At the HSE06 hybrid DFT level, ordered Ga0.125Al0.875P (P3m1) shows a theoretical band gap of 2.50 eV.

According to PET-OMAD-S (machine-learned potential), Ag3IrAu2 (P4/mmm) has a B0 of 159 GPa.

At the PET-MAD-S 1.6 (machine-learned potential) level, TaNi (P4/nmm) (+0.75% equibiaxial strain in (001)) shows a lowest optical phonon frequency at Γ (imaginary shown as negative) of 131.9 cm⁻¹.

At the DD-r2SCANH level, Ba3La4O9 (R-3) shows a theoretical smallest valence-to-conduction band gap at the same k-point of 5.297 eV.

According to DFT (PBEsol), Sr2CdO3 (I4/mmm) (remark: without LO-TO splitting) has a highest optical phonon frequency at Γ of 482 cm⁻¹.

At the HSE06 hybrid DFT level, L12 Mn3Ge (Pm-3m) (+1.2% [001] uniaxial strain) (remark: doubtful) shows a strain energy Es of 0.591 meV per atom and a σ (uniaxial, tension positive) of 0.964 GPa.

At the PET-OMAD-S (machine-learned potential) level, MgHg3S2Te2 (Amm2) shows a V/N of 29.2 Å³ per atom.

At the mBEEF level, Ti6ZnAs2 (P-62m) shows a theoretical band gap of 0.00 eV.

According to r2SCAN meta-GGA, LaBiO4 (C2/c) (remark: without LO-TO splitting) has a highest optical phonon frequency at Γ of 625 cm⁻¹.

According to HSE06 hybrid DFT, Mn5Fe (P-62m) (remark: without LO-TO splitting) has a highest optical phonon frequency at Γ of 276 cm⁻¹.

According to optPBE-vdW, W3MoS2Se6 (P3m1) (-0.75% equibiaxial strain in (0001)) has a strain energy Es of 1.758 meV per atom and a mean in-plane normal stress in the tension-positive convention of -1.705 GPa.

At the DD-r2SCANH level, Ca2HgZnSe4 (R3m) (lattice parameters set to Ca2HgZnS4 values) shows a theoretical smallest valence-to-conduction band gap at the same k-point of 2.224 eV.